Q: What does DFT-r2SCAN give for the indium gallium aluminum nitride InGaAl2N4 (Amm2)?
A: The average volume per atom is 11.9 Å³ per atom.

Q: What does DFT-r2SCAN give for ordered LaSn0.5Ge0.5 (Pm)?
A: The average volume per atom is 29.7 Å³ per atom.

Task: estimate the DFT-PBEsol result for the Au-Cu-Al compound Au2CuAl (Cmmm) (remark: doubtful: it relaxed to a cell whose proportions differ from the given one's by over 8%).
Answer: average volume per atom 15.0 Å³ per atom

Q: What does HISS+SOC give for Mo3WO12 (P1) (-3% biaxial strain in the (001) plane)?
A: The average volume per atom is 13.0 Å³ per atom.